We ran r²SCAN+rVV10 on the ZrSI(001) surface [No. 59] and found that its E_vac − EF is 4.79 eV.
We ran r2SCAN on gamma′-Ni3Al [Pm-3m] and found that its formation enthalpy is -0.42 eV atom⁻¹. In experiments on it, the formation enthalpy is -150.8 kJ/mol (298 K).